{"formula": "(2×2)-O/Ru(0001) (0.25 ML, hcp hollow)", "case": "F atom (bonded to Hf, and to Ru of the surface; one of 2 alike) of intact adsorbed HfF4, 0.99 nm⁻² coverage", "xc": "r²SCAN+rVV10", "bonded F–Hf distance [Å]": 2.03, "F–Ru(surf) bond length [Å]": 2.36, "vertical offset Δz from the highest non-H atom of the pre-adsorption surface [Å]": 1.1}
{"formula": "bilayer of H-WSTe (S-W-Te from the bottom) on WSe2 in AbA BcB stacking", "case": "bottom-up stacking notation, uppercase anions, strained into a commensurate 1×1 cell", "xc": "rev-vdW-DF2", "remark": "not checked against measurements", "VB edge position relative to E_vac on the upper side [eV]": -3.854, "conduction band minimum relative to the top vacuum level [eV]": -3.264}
{"formula": "a-InGaZnO4 (cooling rate 3 K/ps)", "case": "O atom (neighbours In at 2.08 Å (which has 5 O), In at 2.10 Å (4 O), In at 2.17 Å (6 O); 2.85 Å from the defect) at an O vacancy (charge 0; the missing O was bonded to 1 In, 1 Ga and 2 Zn; nearest metals Ga at 1.7 Å, Zn at 1.7 Å, In at 2.6 Å, Zn at 2.8 Å and Ga at 3.7 Å)", "xc": "DFT (r2SCAN)", "remark": "not checked against measurements; a learned potential made the glass; with the core hole its sign may differ", "initial-state chemical shift of the O 1s binding energy from its mean in the defect-free film [eV]": -0.17, "initial-state chemical shift of the O 1s XPS binding energy from the same atom's defect-free value [eV]": -1.02}
{"formula": "EtNH2 adsorbed on TiN(111), with a full layer of NH in the places of the next N", "case": "coverage 1.08 per nm², intact", "xc": "r²SCAN+rVV10", "remark": "not checked against measurements; an idealized termination", "adsorption energy, defined as E(adsorbate/surface) − E(surface) − E(free adsorbate) [eV]": -0.40}
{"formula": "Al", "sg": "Fm-3m", "case": "free-standing 2.96 nm thick (110) film, 21 atomic layers, 300 K, current along [1-10]", "xc": "RPBE on rescaled r²SCAN geometries", "remark": "not checked against measurements", "ballistic electrical conductance per unit width with a rigid -0.2 eV shift of the Fermi level [G₀/nm]": 47.3, "ballistic electrical conductance per unit width with a rigid -0.1 eV shift of the Fermi level [G₀/nm]": 49.0, "ballistic electrical conductance per unit width with a rigid +0.1 eV shift of the Fermi level [G₀/nm]": 50.1, "ballistic electrical conductance per unit width with a rigid +0.2 eV shift of the Fermi level [G₀/nm]": 51.0}
{"formula": "gaseous NiF(dmap)", "case": "name: (1-dimethylamino-2-propoxo)fluoronickel", "xc": "ωB97M-V//ωB97X-D3(BJ)", "remark": "spin-contaminated", "contribution of oxygen 2p atomic orbitals to the molecular orbital that loses an electron on vertical ionization [%]": 30, "contribution of nitrogen 2p atomic orbitals to the molecular orbital that loses an electron on vertical ionization [%]": 25, "contribution of nickel 3d atomic orbitals to the molecular orbital that loses an electron on vertical ionization [%]": 24, "contribution of hydrogen 1s atomic orbitals to the molecular orbital that loses an electron on vertical ionization [%]": 6, "contribution of carbon 2p atomic orbitals to the molecular orbital that loses an electron on vertical ionization [%]": 4, "r_rms (ionized orbital, vertical ionization) [Å]": 1.8}
{"formula": "BH(ads) on Pt(111)", "case": "lateral cell area: 1.29 nm²", "xc": "RPBE//rev-vdW-DF2", "remark": "the surface itself rearranges", "mean formation energy per adsorbate at 17.1 per nm², against BH3(g) and H2(g) [eV]": -1.12}
{"formula": "the aqueous cleavage of the Si-O bond of SiH(OH)2-OSiH3 (a cluster model of hydrogen silsesquioxane) by HF", "case": "3 further explicit waters, etchant at 1 mol/L, associative path", "xc": "r²SCAN-D4/SMD//B3LYP-D4", "remark": "this method missed its lab check; the change with temperature is unreliable", "log₁₀(k_TST/s⁻¹) per bond (80 °C, [etchant] = 1 M)": 4.3}
{"formula": "NiAl (nickel monoaluminide)", "sg": "Pm-3m, No. 221", "case": "defect pair formed by two off-centre O-on-Ni substitutionals, structure type CsCl, 108 sites per supercell, solutes 4.14 Å apart and their lattice sites 4.96 Å apart, 1 host neighbour in common, coordination of each O: 4 Al, 1 Ni", "xc": "RPBE on rescaled r²SCAN geometries", "remark": "not checked against measurements; may include binding to the vacancy beside O; the interaction reaches far, so further shells and periodic images may matter", "E_bind (> 0 attractive, < 0 repulsive) [eV]": 0.196}
{"formula": "strontium- and titanium-codoped wurtzite GaN, with 8.33% and 8.33% of cation sites occupied, respectively", "case": "stress-free, Ga40Sr4Ti4N48 SQS supercell, one configuration", "xc": "r²SCAN+rVV10", "volume per cation [Å^3]": 23.99, "c/a lattice parameter ratio": 1.610, "u_avg (wurtzite internal parameter)": 0.3799}
{"formula": "amorphous Si3N4 (4.3 NH2 and 4.3 NH per nm²) relative to amorphous SiO2 (4.1 OH per nm²)", "case": "initial uptake of tricarbonyl(trimethylenemethane)ruthenium after the inhibitor (dimethylamino)trimethylsilane (100 Pa; a layer with a one-molecule gap in each cell wherever it stays), under 10 Pa of precursor", "xc": "transition-state theory on r²SCAN+rVV10 (no better than guessing on published processes)", "remark": "this method missed its lab check on sticking probabilities; first steps on ideal surfaces, not a film's selectivity; one patch of a glass that a learned potential made; the limits are for a further step that takes 1 s or no time; the reference surface relaxed to a lower form; the slab has a lower form; this approach missed its lab check on selectivity; uptake on SiO2 is rough", "lower bound on log10 of the Si3N4:SiO2 uptake-rate ratio at 150 °C": 4.2, "lower bound on log10 of the Si3N4:SiO2 uptake-rate ratio at 250 °C": 1.8, "upper limit of lg(R_Si3N4/R_SiO2) at T = 150 °C": 8.3, "upper limit of lg(R_Si3N4/R_SiO2) at T = 250 °C": 8.6}
{"formula": "gas-phase reaction ZrCl(OiPr)3 → ZrCl(OiPr)2 + OiPr", "xc": "a collision-limit estimate on PBE0-D3(BJ)", "remark": "not checked against measurements", "upper limit of log10 k∞ (k∞ in s⁻¹) at 200 °C": -31.7, "upper limit of log10 k∞ (k∞ in s⁻¹) at 300 °C": -22.6, "upper limit of log10 k∞ (k∞ in s⁻¹) at 400 °C": -16.2}
{"formula": "In-Ga-Zn oxide (amorphous, 10:1:1 metal atomic ratio)", "case": "In atom (bonded to 5 O; 2.56 Å from the defect) at an O vacancy (charge +2; the missing O was bonded to 4 In; nearest metals In at 2.2 Å, In at 2.5 Å, In at 2.6 Å, In at 2.6 Å and In at 3.7 Å)", "xc": "LAK on r²SCAN geometries", "remark": "such values missed their lab check, which had only other elements; a learned potential made the glass", "¹¹⁵In nuclear quadrupole coupling constant (C_Q) [MHz]": -182}
{"formula": "structurally distorted (100)-oriented cubic TaN with a bare surface", "case": "surface Ta atom (bonded to 5 N, and to N of the adsorbate; 0.6 Å below the adsorbate-free surface's top heavy atom) beside intact adsorbed SiMe3(NMe2), 0.65 nm⁻² coverage", "xc": "PBEsol ΔSCF on r²SCAN+rVV10 geometries", "remark": "its lab check passed, but had no case like this; the thin slab distorts; the surface is metastable, as it has a lower form; the slab is probably too thin, so it may be 0.4 eV off; its calibration, in a metal, may not carry over; at best metastable, as a reacted form is lower", "tantalum 4f7/2 electron binding energy below the Fermi level after calibration against a single experimental peak [eV]": 23.86}
{"formula": "gas-phase dissociation GeMe3(SMe)⁺ → GeMe3 + SMe⁺", "xc": "ωB97M-V//ωB97X-D3(BJ)", "remark": "not checked against measurements", "ΔE_diss(0 K) [eV]": 4.40}
{"formula": "gas-phase reaction CH2CHCHCCCH2 → CH2CHCCCCH + H2", "xc": "ωB97M-V//PBE0-D3(BJ)", "remark": "not checked against measurements", "molar enthalpy of reaction at 298 K [kJ mol⁻¹]": 148.6}